DFT results

Formula, Space group, Case, Functional, Remark, Result
non-crystalline SiO2 layer over a non-crystalline InGaZnO4 underlayer, -, O atom (bonded to 2 Si at 1.60 to 1.63 Å with an angle of 158°; 4.6 Å from the defect's centre; 1.3 Å into the amorphous SiO2 from the interface) at an O vacancy with added F (charge +1; 5.7 Å into the amorphous SiO2 from the interface) in a stack, HSE06 ΔSCF, atoms' shifts narrowly missed their lab check; one small model of the interface, core-level O 1s binding-energy shift (relative to the same atom without the defect) 2.37 eV
a-In–Ga–Zn–O with cation ratio In:Ga:Zn = 1:4:1, -, "Ga atom (bonded to 5 O; 3.73 Å from the defect) at interstitial H (charge -1; as H on metal; nearest metals Ga at 1.6 Å, Zn at 2.7 Å, Ga at 3.1 Å, Ga at 3.2 Å and Zn at 3.3 Å)", LAK on r2SCAN geometries, such values missed their lab check; a learned potential made the glass; usually not the lowest form at this charge, quadrupole coupling C_Q of ⁷¹Ga 16.4 MHz
"ZrCp(NMe2)3 adsorbed on Ge(100)-(2×1), with one H on each dimer atom", -, "molecular adsorbate, areal density 0.78 nm⁻²", rev-vdW-DF2//r2SCAN+rVV10, "not checked against measurements; at best metastable, as a reacted form is lower in r2SCAN+rVV10", adsorption energy (negative if bound) -0.61 eV
rutile GeO2, P42/mnm, "Mo on Ge's site, charge +1, spin 1/2, about D2h symmetry, nucleus: O with 2 Ge at 1.91 to 1.92 Å and 1 Mo at 1.92 Å, 1.92 Å from the atom with the most spin, mean of 2 alike", DFT-HSE06, -, net p spin on the atom (in its PAW sphere) -0.013 electrons